Calculated properties

## amorphous InGaZnO4 of low density (5.53 g/cm³), Zn atom (bonded to 5 O at 1.86 to 2.47 Å), defect-free, quenched sample 3
LAK on r2SCAN geometries results
remark: such values missed their lab check; a learned potential made the glass
quadrupole coupling C_Q of ⁶⁷Zn: -38.1 MHz

## amorphous indium-zinc oxide (1:5 In:Zn), Zn atom (bonded to 4 O at 1.93 to 2.10 Å), defect-free, quenched sample 2
r2SCAN with semicore states results
remark: such values missed their lab check; a learned potential made the glass; the sign means little, as η is near 1
quadrupole coupling C_Q of ⁶⁷Zn: -17.2 MHz

## In-Ga-Zn oxide (amorphous, 1:2:1 metal atomic ratio), Zn atom (bonded to 5 O at 1.86 to 2.31 Å), defect-free, quenched sample 1
HSE06 on r2SCAN geometries results
remark: such values missed their lab check; a learned potential made the glass
quadrupole coupling C_Q of ⁶⁷Zn: -28.5 MHz

## amorphous In-Ga-Zn oxide (In:Ga:Zn = 4:1:1), Zn atom (bonded to 4 O; 3.50 Å from the defect) at interstitial H (charge -1; as a hydroxyl; nearest metals Ga at 2.5 Å, Zn at 2.7 Å, In at 2.7 Å, Zn at 3.1 Å and In at 3.2 Å)
LAK on r2SCAN geometries results
remark: such values missed their lab check; a learned potential made the glass; it may ionize in a larger cell; metals trap two of the electrons, and in HSE06 such forms are almost never as stable as charge +1
quadrupole coupling C_Q of ⁶⁷Zn: 34.5 MHz